amorphous HfO2 with 6.7 OH per nm², (cyclopentadienyl)tris(dimethylamido)hafnium adsorbed on a full inhibitor layer of 1,3-dimethylimidazol-2-ylidene (bound by IMe + H* → C5H9N2*; 0.8 per nm²), 1.19 nm² cell
functional: transition-state theory on rev-vdW-DF2//r2SCAN+rVV10
remark: not checked against measurements; it binds more strongly between the inhibitors; one patch of a glass that a learned potential made; with estimated vibrations
log10 of the molecular desorption rate constant in s⁻¹ at 150 °C: 11.4

bare Cu(111), dicarbonyl(cyclopentadienyl)(ethyl)ruthenium adsorbed on a full inhibitor layer of butanethiol (bound by BuSH → C4H9S* + ½ H2; 6.1 per nm²), less one molecule per cell,, 1.48 nm² cell
functional: transition-state theory on optB88-vdW//r2SCAN+rVV10
remark: not checked against measurements; with estimated vibrations
log10 of the molecular desorption rate constant in s⁻¹ at 150 °C: 10.6
log10 of the molecular desorption rate constant in s⁻¹ at 250 °C: 12.0
log10 of the molecular desorption rate constant in s⁻¹ at 350 °C: 12.9

a-SiO2 (4.1 OH/nm²), TiBr4 adsorbed on a full inhibitor layer of (dimethylamino)trimethylsilane (bound by SiMe3(NMe2) + H* → SiC3H9* + C2H7N; 2.8 per nm²), 1.45 nm² cell
functional: transition-state theory on HSE06-D3(BJ)//r2SCAN+rVV10
remark: not checked against measurements; one patch of a glass that a learned potential made; the slab has a lower form; with estimated vibrations
log10 of the molecular desorption rate constant in s⁻¹ at 250 °C: 11.6
log10 of the molecular desorption rate constant in s⁻¹ at 400 °C: 12.8

bare ruthenium(0001), (cyclopentadienyl)tris(dimethylamido)hafnium adsorbed on a full inhibitor layer of octylphosphonic acid (bound by OctPO3H2 → PC8H18O3* + ½ H2; 5.7 per nm²), less one molecule per cell,, 1.57 nm² cell
functional: transition-state theory on rev-vdW-DF2//r2SCAN+rVV10
remark: not checked against measurements; the reference layer relaxed to a lower form; with estimated vibrations
log10 of the molecular desorption rate constant in s⁻¹ at 150 °C: 12.6

bare W(110), (cyclopentadienyl)trimethoxohafnium adsorbed on a full inhibitor layer of acetic acid (bound by AcOH → C2H3O2* + ½ H2; 7.4 per nm²), less one molecule per cell,, 1.48 nm² cell
functional: transition-state theory on optB88-vdW//r2SCAN+rVV10
remark: not checked against measurements; with estimated vibrations
log10 of the molecular desorption rate constant in s⁻¹ at 150 °C: 12.6